Computed values

| Compound | Symmetry | System | Functional | Surface energy [J/m2] | measured |
|---|---|---|---|---|---|
| Y3Si2O8Cl | Pnma | (100) surface, ending in YO2 over 2 O | DFT-r2SCAN | 1.14 | - |
| BaZr(BO3)2 | R-3c | (01-12) surface, ending in O over half a plane of Ba and B | DFT-r2SCAN | 0.86 | - |
| MnP-type FeP | Pnma | (001) slab, terminated by P over Fe | DFT-r2SCAN | 2.17 | - |
| InAlN2 | Pna21 | (010) slab, terminated by N over InAl | DFT-r2SCAN | 1.98 | - |
| CaRh2P2 | I4/mmm | (001) slab, terminated by a half-occupied layer of Ca over P | DFT-r2SCAN | 1.00 | - |
| La6PS5 | C2/m | (10-1) slab, terminated by La6PS5 over La6PS5 | r²SCAN+rVV10 | 0.84 | - |
| Te2Se | R3m | (11-20) slab, terminated by a half-occupied layer of Te2Se over Te2Se | r²SCAN+rVV10 | 0.44 | - |
| Ag | Fm-3m | (110) slab, terminated by Ag over Ag | DFT-r2SCAN | 1.06 | Ag (Fm-3m): mean surface energy 1.1 J/m² (solid-vapour, at the melting point) |
| Cu2CdSiSeS3 | Cm | (010) surface, ending in Cu over S | DFT-r2SCAN | 0.59 | - |
| V3C2 | R-3c | (0001) slab, terminated by C over 3 V | DFT-r2SCAN | 3.54 | - |
| La6SiSe3S2 | C2/m | (001) slab, terminated by a half-occupied layer of Se over La, S, La, Se and La | r²SCAN+rVV10 | 1.28 | - |
| beta-brass (CuZn) | Pm-3m | (111) surface, ending in half a plane of Cu over Zn | DFT-r2SCAN | 1.52 | - |
| Ag4TeSe5 | I4/m | (001) slab, terminated by Ag4TeSe5 over Ag4TeSe5 | DFT-r2SCAN | 0.33 | - |
| MgP2 | P43212 | (100) slab, terminated by P over P and Mg | DFT-r2SCAN | 0.93 | - |
| LaNi2In | Pmma | (100) slab, terminated by a half-occupied layer of Ni over LaNiIn | DFT-r2SCAN | 1.20 | - |
| Al4Cr2O9 | P-3c1 | (10-10) slab, terminated by O over Al2O2 | r²SCAN+U | 2.24 | - |
| U2RhIn8 | P4/mmm | (113) slab, terminated by 2 In over UIn | DFT-r2SCAN | 1.02 | - |
| β-Zr2N2S | - | (10-12) slab, terminated by Zr over N | DFT-r2SCAN | 1.74 | - |
| tetragonal perovskite TiSnO3 | P4mm | (210) slab, terminated by a half-occupied layer of SnO over TiO2 | DFT-r2SCAN | 0.65 | - |
| Bi2O(SO4)2 | P-1 | (001) slab, terminated by O over O and O | DFT-r2SCAN | 0.40 | - |
| Ca2Rh2Ga3Sn | Cm | (010) slab, terminated by Ca2Rh2Ga3Sn over Ca2Rh2Ga3Sn | DFT-r2SCAN | 1.23 | - |
| ThAu | Cmcm | (001) slab, terminated by ThAu over ThAu | DFT-r2SCAN | 1.32 | - |
| Bi6O8S | R-3 | (01-12) slab, terminated by BiO over O | DFT-r2SCAN | 0.23 | - |
| ZnIn2SnP4 | I-42m | (101) surface, ending in half a plane of Zn over P | DFT-r2SCAN | 0.94 | - |
| Zr4GaSi | I422 | (100) slab, terminated by 2 Zr over GaSi | DFT-r2SCAN | 2.37 | - |
| BaNi2S4 | P21/m | (001) slab, terminated by Ba (out of BaS) over S (out of BaS) and S | DFT-r2SCAN | 0.64 | - |
| RbHoSe2 | R-3m | (10-14) slab, terminated by Se over RbHo | r²SCAN+rVV10 | 0.47 | - |
| NaCuF3 | P21/c | (001) surface, ending in Na over F | DFT-r2SCAN | 0.56 | - |
| Lu2Ru2O7 | Fd-3m | (100) surface, ending in half a plane of Lu2Ru2 over O | DFT-r2SCAN | 2.18 | - |
| Ca2ZnN2 | I4/mmm | (001) slab, terminated by Ca over N | DFT-r2SCAN | 0.95 | - |
| BaLaCuS3 | Pnma | (001) slab, terminated by Ba over S | DFT-r2SCAN | 0.69 | - |
| YNiP | P63/mmc | (10-10) slab, terminated by 0.5 Y (out of 2 Y) over Ni (out of NiP), P (out of NiP), 1.5 Y (out of 2 Y) and NiP | DFT-r2SCAN | 1.93 | - |